## MgYbGa4 (space group P-6m2), (11-20) slab, 8.7 Å thick film
HSE12s results
average DOS within approximately ±0.2 eV of the Fermi level: 0.364 states/eV per atom

## Ti6CuTe2 (space group P-62m), (10-10) surface, 12.2 Å film
r²SCAN+SOC results
average DOS within approximately ±0.2 eV of the Fermi level: 1.350 states/eV per atom

## MgPd5Zn2 (space group I4/mmm), (100) surface, 6.1 Å film
r²SCAN results
remark: doubtful
average DOS within approximately ±0.2 eV of the Fermi level: 0.308 states/eV per atom

## Cu2GeSSe2 (space group Imm2), (1 0 0) slab, 11.7 Å thick film
GGA-PBEsol results
average DOS within approximately ±0.2 eV of the Fermi level: 0.433 states/eV per atom

## LaPd2Au (space group Pmma), (0 0 1) slab, 6.8 Å thick film
GGA-PBEsol results
average DOS within approximately ±0.2 eV of the Fermi level: 0.552 states/eV per atom

## ZrTa5Nb4 (space group P4/mmm), (1 1 0) slab, 9.3 Å thick film
GGA-PBEsol results
average DOS within approximately ±0.2 eV of the Fermi level: 1.358 states/eV per atom

## NbRh2Al3, (110) film, about 8 Å thick (on the ordered crystal's own axes), with Ag for the outermost Al
AM05 results
average DOS within approximately ±0.2 eV of the Fermi level: 0.668 states/eV per atom

## Ca6Mg2N (space group Fm-3m), (1 1 1) slab, 11.8 Å thick film
GGA-PBEsol results
average DOS within approximately ±0.2 eV of the Fermi level: 0.939 states/eV per atom

## YGeBi (space group Cmcm), (0 0 1) slab, 6.2 Å thick film
HSE06 results
remark: doubtful
average DOS within approximately ±0.2 eV of the Fermi level: 0.364 states/eV per atom

## HfTiMoPd (space group P4mm)
HSE06 results
average DOS within approximately ±0.2 eV of the Fermi level: 0.471 states/eV per atom
mean Fermi speed: 5.382 10⁵ m/s

## Zr2ZnIn, film with its surfaces parallel to the (100) planes, approximately 11 Å in thickness, {110}-oriented in the parent tetragonal frame, cadmium in place of the outermost indium
HSE03 results
average DOS within approximately ±0.2 eV of the Fermi level: 1.012 states/eV per atom

## LaIrGe (space group P6_3/mmc), (11-20) slab, 4.3 Å thick film
r²SCAN results
remark: doubtful
average DOS within approximately ±0.2 eV of the Fermi level: 0.503 states/eV per atom

## Au3O4 (space group P21/c), (010) surface, 13.6 Å film
LDA results
average DOS within approximately ±0.2 eV of the Fermi level: 0.614 states/eV per atom

## ZrTiCu (space group P4/nmm), (1 0 0) slab, 4.6 Å thick film
r²SCAN+rVV10 results
average DOS within approximately ±0.2 eV of the Fermi level: 1.387 states/eV per atom

## YNi4Sn6 (space group I-42m), (0 0 1) slab, 9.3 Å thick film
optPBE-vdW results
average DOS within approximately ±0.2 eV of the Fermi level: 0.603 states/eV per atom

## Hf3RhCo2Al3 (space group P-62m), (10-10) slab, 5.9 Å thick film
r²SCAN+rVV10 results
remark: doubtful
average DOS within approximately ±0.2 eV of the Fermi level: 0.896 states/eV per atom

## LaScNi2Sn2 (space group P-3m1), (10-10) surface, 15.3 Å film
MS0 results
average DOS within approximately ±0.2 eV of the Fermi level: 0.653 states/eV per atom

## Sc5Bi4Se, film with its surfaces parallel to the (001) planes, thickness ≈ 15 Å, indices referred to the ordered cell, Sb substituted for the outermost Bi
GGA-PBEsol results
average DOS within approximately ±0.2 eV of the Fermi level: 0.276 states/eV per atom

## Hf4C2AsS (space group P-6m2), (11-20) surface, 5.0 Å film
GGA-PBEsol results
average DOS within approximately ±0.2 eV of the Fermi level: 0.525 states/eV per atom

## Zr3TaS8 (space group R-3m), free-standing 2D crystal, layer count 1
HSE06+D3(BJ) results
average DOS within approximately ±0.2 eV of the Fermi level: 0.366 states/eV per atom

## Ti4Al5 (space group I4/mmm), (110) surface, 12.2 Å film
GGA-PBEsol results
average DOS within approximately ±0.2 eV of the Fermi level: 0.977 states/eV per atom

## Zn3Al (space group P4/mmm), (1 1 0) slab, 5.9 Å thick film
r²SCAN+D3(BJ) results
remark: doubtful
average DOS within approximately ±0.2 eV of the Fermi level: 0.432 states/eV per atom

## Ir3Co, film with its surfaces parallel to the (100) planes, ~8 Å thick
r²SCAN results
average DOS within approximately ±0.2 eV of the Fermi level: 1.019 states/eV per atom
near-EF spin polarization: -16.37 %
largest local magnetic moment (spin contribution): 2.164 μB

## AlB2-type MgB2, (10-11) slab, 12.7 Å thick film
r²SCAN results
average DOS within approximately ±0.2 eV of the Fermi level: 0.222 states/eV per atom

## V4Mo (space group R-3m), (0001) slab, 13.0 Å thick film
HSE06 results
average DOS within approximately ±0.2 eV of the Fermi level: 1.001 states/eV per atom

## Ta5W3 (space group P4/mmm), (110) surface, 4.6 Å film
GGA-PBEsol results
remark: doubtful
average DOS within approximately ±0.2 eV of the Fermi level: 1.042 states/eV per atom

## TaNbMoMn (space group P4mm), (1 1 0) slab, 11.0 Å thick film
r²SCAN+rVV10 results
remark: doubtful: the cells may be in different spin or electronic states, so their differences needn't come from the stated change
average DOS within approximately ±0.2 eV of the Fermi level: 0.838 states/eV per atom

## Mg4NiAu2 (space group R-3m), (10-10) slab, 6.4 Å thick film
vdW-DF-cx results
average DOS within approximately ±0.2 eV of the Fermi level: 0.436 states/eV per atom

## cubic Pu3Ga, (1 1 1) slab, 10.3 Å thick film
EV93 results
remark: not the ground state
average DOS within approximately ±0.2 eV of the Fermi level: 2.796 states/eV per atom
near-EF spin polarization: 83.37 %
largest local magnetic moment (spin contribution): 5.744 μB

## CoAg (space group P3m1), (11-20) slab, 6.7 Å thick film
GGA-PBEsol results
average DOS within approximately ±0.2 eV of the Fermi level: 0.749 states/eV per atom
near-EF spin polarization: -60.64 %
largest local magnetic moment (spin contribution): 1.873 μB

## Ta4IrCo (space group P4/mcc), (1 0 1) slab, 5.9 Å thick film
HSE06 results
average DOS within approximately ±0.2 eV of the Fermi level: 0.726 states/eV per atom

## Zr3C, film with its surfaces parallel to the (11-20) planes, around 8 angstroms thick, outermost zirconium swapped out for hafnium
GGA-PBEsol results
average DOS within approximately ±0.2 eV of the Fermi level: 1.089 states/eV per atom